Computed values

* LiPt2Sn (space group P63/mmc, #194): DFT (PBEsol) density of states within about 0.4 eV of the Fermi level 0.437 states/eV per atom
* La2Ni5Cu5 (space group Amm2, #38): PW91 density of states within about 0.4 eV of the Fermi level 0.554 states/eV per atom
* AgF (space group Pm-3m, #221): r2SCAN+rVV10 (remark: doubtful) density of states within about 0.4 eV of the Fermi level 0.070 states/eV per atom
* fluorite-type NiSi2, Bi_Si, Bi doping level: 25%: DFT-LDA density of states within about 0.4 eV of the Fermi level 0.424 states/eV per atom
* MoTaTe4 (space group P-6m2, #187): r2SCAN+rVV10 density of states within about 0.4 eV of the Fermi level 0.406 states/eV per atom
* HfZrN2 (space group P4/nmm, #129), Sn_Hf (site 1 of 2), Sn doping level: 25%: rSCAN density of states within about 0.4 eV of the Fermi level 0.265 states/eV per atom
* Pt3SSe5 (space group R3, #146), Bi_Se (site 2 of 3), Bi doping level: 20%: DFT (PBE) density of states within about 0.4 eV of the Fermi level 0.301 states/eV per atom
* Sc6MgCdC2 (space group Fm-3m, #225), Ga_Mg, 1 in every 4 substituted: DFT (PBE) (remark: doubtful) density of states within about 0.4 eV of the Fermi level 0.867 states/eV per atom
* Ca2SnGe2 (space group P4/mbm), neutral Sn-on-Ca antisite, 30-atom cell: DFT (PBEsol) density of states within about 0.4 eV of the Fermi level 0.406 states/eV per atom
* TaNbO4 (space group Pmmm, #47): DFT (PBEsol) density of states within about 0.4 eV of the Fermi level 0.424 states/eV per atom
* ZrTaC2 (space group R-3m, #166), neutral Va_Ta, periodic cell with 28 atoms: DFT (PBEsol) density of states within about 0.4 eV of the Fermi level 0.263 states/eV per atom
* KNa3 (space group Fm-3m, #225): DFT (PBEsol) density of states within about 0.4 eV of the Fermi level 0.521 states/eV per atom, shear modulus (Hill average) 2.22 GPa, Young's modulus (Hill average) 5.97 GPa, Poisson's ratio (Hill average) 0.347
* Ti2HfCN2 (space group P3m1), neutral Hf vacancy, 24-atom cell: SCAN density of states within about 0.4 eV of the Fermi level 0.245 states/eV per atom
* Ti4VCN4 (space group R3m): DFT (PBEsol) density of states within about 0.4 eV of the Fermi level 0.457 states/eV per atom
* SrCu2Ga (space group R-3m, #166): DFT-LDA density of states within about 0.4 eV of the Fermi level 0.440 states/eV per atom
* Fe2P (space group P-62m), neutral P vacancy (site 2 of 2), 27-atom cell: optB88-vdW density of states within about 0.4 eV of the Fermi level 0.923 states/eV per atom, spin polarisation near the Fermi level -31.19 %, net spin moment of the cell 28.52 μB, largest spin moment on one atom 2.233 μB